Calculated properties

SiSn (F-43m), +2% uniaxial strain along [111] by revPBE → volume 28.9 Å³ per atom
ordered In₀.₅Al₀.₅GaO₃ (Cm, no. 8), +3.6% uniaxial strain along [100] by GGA-PBEsol → energy relative to the unstrained cell 2.041 meV/atom, uniaxial stress, positive in tension 1.286 GPa